* beta-silicon nitride, C–Ti defect pair (C_Si–Ti_Si), charge -1, spin 1/2, about Cs symmetry, nucleus: Si with 4 N at 1.67 to 1.75 Å, 3.01 Å from the atom with the most spin, mean of 2 alike: HSE06 (remark: the isotropic part lacks core polarization) isotropic ²⁹Si hyperfine coupling a -17.6 MHz, axial ²⁹Si hyperfine coupling b (A∥ = a + 2b) -1.40 MHz
* 4H-silicon carbide (space group P6_3mc), complex of a Mg substitutional on Si and a vanadium substitutional on Si, 4H polytype, charge 0, spin 1/2, on the hexagonal site of Si and the quasi-cubic site of Si, about C1 symmetry, nucleus: Si with 4 C at 1.86 to 1.89 Å, 1.86 Å from the atom with the most spin: HSE06 (remark: the isotropic part lacks core polarization) isotropic ²⁹Si hyperfine coupling a 25.3 MHz, axial ²⁹Si hyperfine coupling b (A∥ = a + 2b) 0.27 MHz
* indium phosphide, O–Si defect pair (O_P–Si_In), charge +1, spin 1/2, about Cs symmetry, nucleus: Si with 1 O at 1.62 Å and 3 P at 2.30 to 2.37 Å, part of the defect, 4.22 Å from the atom with the most spin: PBEsol on HSE06 geometries (remark: this charge is never the stable one; the isotropic part lacks core polarization) isotropic ²⁹Si hyperfine coupling a -18.0 MHz, axial ²⁹Si hyperfine coupling b (A∥ = a + 2b) -2.19 MHz
* zinc-blende SiGe (space group F-43m), Se on Si's site, an ordered alloy, charge +1, spin 1/2, about Td symmetry, nucleus: Si with 4 Ge at 2.40 Å, 5.92 Å from the atom with the most spin, mean of 12 alike: PBEsol on HSE06 geometries (remark: the isotropic part lacks core polarization) isotropic ²⁹Si hyperfine coupling a -13.7 MHz, axial ²⁹Si hyperfine coupling b (A∥ = a + 2b) -0.62 MHz
* diamond cubic Si (space group Fd-3m), Zn on Si's site next to interstitial Ni, charge 0, spin 1, about C3v symmetry, nucleus: Si with 4 Si at 2.35 to 2.37 Å, 4.3 Å from the atom with the most spin, mean of 6 alike: r²SCAN on HSE06 geometries (remark: the ground state is unsure; the isotropic part lacks core polarization) isotropic ²⁹Si hyperfine coupling a -4.97 MHz, axial ²⁹Si hyperfine coupling b (A∥ = a + 2b) -1.28 MHz
* quartz (silica) (space group P3_221), Ir interstitial, charge 0, spin 1/2, about C1 symmetry, nucleus: Si with 4 O at 1.61 to 1.63 Å, 2.67 Å from the atom with the most spin: PBEsol on HSE06 geometries (remark: the isotropic part lacks core polarization) isotropic ²⁹Si hyperfine coupling a -4.51 MHz, axial ²⁹Si hyperfine coupling b (A∥ = a + 2b) -0.65 MHz
* disilicon dinitride oxide (space group Cmc2_1), C–C defect pair (C_N–C_N), charge -1, spin 1/2, about C1 symmetry, nucleus: Si with 1 O at 1.64 Å, 2 N at 1.72 to 1.73 Å and 1 C at 1.79 Å, 1.79 Å from the atom with the most spin: DD-PBE0 on HSE06 geometries (remark: the isotropic part lacks core polarization) isotropic ²⁹Si hyperfine coupling a 34.6 MHz, axial ²⁹Si hyperfine coupling b (A∥ = a + 2b) -1.51 MHz
* ordered Hf0.5Zr0.5O2 (space group Pc), Si–H defect pair (Si_Hf–H_i), polar orthorhombic phase, Hf and Zr in alternate (001) planes, charge 0, spin 1/2, about C1 symmetry, nucleus: Si with 3 O at 1.64 to 1.66 Å, part of the defect and with the most spin: DD-PBE0 on HSE06 geometries (remark: this charge is never the stable one; the isotropic part lacks core polarization) isotropic ²⁹Si hyperfine coupling a -1077 MHz, axial ²⁹Si hyperfine coupling b (A∥ = a + 2b) -55.8 MHz
* hafnium silicate (space group I4_1/amd), F–vacancy defect pair (F_O–V_Hf), charge 0, spin 1/2, about C1 symmetry, nucleus: Si with 4 O at 1.60 to 1.69 Å, 1.69 Å from the atom with the most spin: r²SCAN on HSE06 geometries (remark: this charge is never the stable one; the isotropic part lacks core polarization) isotropic ²⁹Si hyperfine coupling a 34.3 MHz, axial ²⁹Si hyperfine coupling b (A∥ = a + 2b) -0.86 MHz
* bixbyite yttria, Si–vacancy defect pair (Si_Y–V_O), charge 0, spin 1/2, on the Y site with 6 O at a mean 2.28 Å, about C1 symmetry, nucleus: Si with 2 O at 1.68 to 1.69 Å, part of the defect and with the most spin: PBEsol on HSE06 geometries (remark: this charge is never the stable one; the isotropic part lacks core polarization) isotropic ²⁹Si hyperfine coupling a 19.0 MHz, axial ²⁹Si hyperfine coupling b (A∥ = a + 2b) -40.9 MHz
* ZrSiO4 (space group I41/amd), Al on Si's site, charge +1, spin 1, about C2 symmetry, nucleus: Si with 4 O at 1.62 to 1.63 Å, 3.28 Å from the atom with the most spin, mean of 2 alike: DD-PBE0 on HSE06 geometries (remark: a lower, rearranged state exists; the isotropic part lacks core polarization) isotropic ²⁹Si hyperfine coupling a 1.66 MHz, axial ²⁹Si hyperfine coupling b (A∥ = a + 2b) -0.21 MHz